Task: estimate the DFT (r2SCAN) result for ZrB2 in P6/mmm (AlB2-type structure, in shear on (10-10) along [-12-10], other stresses relaxed).
Answer: true shear stress (at 19.2% shear strain) 35.6 GPa and true shear stress (at 21% shear strain) 33.2 GPa

Q: What does DFT-PBEsol give for germanium (Ge) in Fd-3m ((001)[110] shear loading, all other σij = 0)?
A: The true shear stress (at 1.4% shear strain) is 0.82 GPa, the true shear stress (at 3.5% shear strain) is 2.05 GPa, the true shear stress (at 7% shear strain) is 3.94 GPa, the true shear stress (at 10.5% shear strain) is 5.61 GPa, the true shear stress (at 14% shear strain) is 7.14 GPa and the true shear stress (at 17.5% shear strain) is 8.17 GPa.

Task: estimate the DFT (r2SCAN) result for RuAl in Pm-3m (in shear on (001) along [100], other stresses relaxed).
Answer: true shear stress (at 1.4% shear strain) 1.87 GPa, true shear stress (at 3.5% shear strain) 4.68 GPa, true shear stress (at 7% shear strain) 9.23 GPa, true shear stress (at 10.5% shear strain) 13.4 GPa and true shear stress (at 14% shear strain) 17.0 GPa

Task: estimate the RPBE result for ordered Ge-for-Si substitution (1 per 8 Si sites) in silicon (Si) in Fd-3m (neutral Si7Ge supercell, space group P-43m, (111)[11-2] shear, all other stress components relaxed).
Answer: true shear stress (at 21% shear strain) 6.98 GPa, true shear stress (at 24.5% shear strain) 7.24 GPa, true shear stress (at 28% shear strain) 7.33 GPa, true shear stress (at 31.5% shear strain) 7.44 GPa and true shear stress (at 35% shear strain) 7.22 GPa